Computed values

crystal & case & theory & remark & result \\
\hline
amorphous phase of HfSiO$_4$ & reaction Hf-O + HCl → Hf-Cl + H-O of one molecule with one Hf-O bond, one site selected for low TS energy, d(Hf–O) = 1.99 Å, ∠Hf–O–Si = 109°, attacked Hf with 5 O neighbors, leaving O with 1 Si and 1 Hf & rev-vdW-DF2 on r²SCAN+rVV10 geometries & the same calculation in r2SCAN+rVV10 missed its lab check on reaction energies; a learned potential made the glass; other bonds change too; the search is unsure in glasses with a metal; the attacked bond doesn't fully break & product-state energy with the free molecule plus empty glass as the zero of energy (negative = more stable) -0.71 eV \\
bare Mo(110) & reaction Mo(C6H6)2 → C12H11Mo* + H* (by C-H scission) at a full inhibitor layer of bis(dimethylamino)dimethylsilane (bound by SiMe2(NMe2)2 → SiC6H17N2* + ½ H2; 2.0 per nm²), 1.54 nm² cell & optB88-vdW//r²SCAN+rVV10 & not checked against measurements; a structure isn't fully relaxed; the inhibitors move aside, over an unknown barrier & energy change of reaction from isolated reactants to adsorbed products 0.50 eV \\
SiH$_3$Br(ads) → SiH$_3$(ads) + Br(ads) on Si-terminated NbSi$_2$(10-12) & - & RPBE//rev-vdW-DF2 & not checked against measurements & ΔE of reaction with adsorbates at infinite separation -0.64 eV \\
Al–Br bond cleavage in Al(N(CH$_3$)$_2$)Br$_2$* to give Al(N(CH$_3$)$_2$)Br* and Br* on the Al-terminated γ-TiAl(110) surface & - & r²SCAN+rVV10//rev-vdW-DF2 & this method puts whole depositions too far uphill; the slab's lower magnetic state isn't used & ΔE of reaction with adsorbates at infinite separation 0.14 eV \\
I-precovered Ir(111) (6.8 × 10¹⁴ I cm⁻²): H$_2$* → 2 H* & cell cross-section 1.03 nm^2 & rev-vdW-DF2 & not checked against measurements; an adsorbed state may be short-lived & ΔE of reaction with adsorbates at infinite separation 0.02 eV \\
amorphous Si3N4 with 4.3 NH2 and 4.3 NH per nm² & reaction N-H* + HfCpCl3 → N-Hf(C5H5)Cl2* + HCl (HfCpCl3 = trichloro(cyclopentadienyl)hafnium) at a full inhibitor layer of acetylacetone (enol) (bound by Hacac + NH2* → C5H7O2* + NH3; 3.4 per nm²), less one molecule per cell,, 1.16 nm² cell & r²SCAN+rVV10 & not checked against measurements; its edge-sharing tetrahedra may be unusually reactive; one patch of a glass that a learned potential made; the separated products may be too high; the slab has a lower form & overall energy change of reaction from isolated reactants to isolated products 1.34 eV \\
clean Cu(111) & reaction Hf(NMe2)4 → C8H23HfN4* + H* (by C-H scission; Hf(NMe2)4 = tetrakis(dimethylamido)hafnium) at a full inhibitor layer of (dimethylamino)dimethyl(octyl)silane (bound by SiMe2(nOct)(NMe2) → SiC12H28N* + ½ H2; 1.3 per nm²), simulation cell cross-section 1.48 nm² & r²SCAN+rVV10 & not checked against measurements; the inhibitors move aside, over an unknown barrier & energy change of reaction from isolated reactants to adsorbed products 0.55 eV \\
surface step Al(CH$_3$)$_3$* + TiCl$_4$* → Al(CH$_3$)$_3$Cl* + TiCl$_3$* on the aluminum-terminated (110) face of Al$_3$Ti & - & RPBE//rev-vdW-DF2 & this method puts whole depositions too far uphill & ΔE of reaction with adsorbates at infinite separation 0.28 eV \\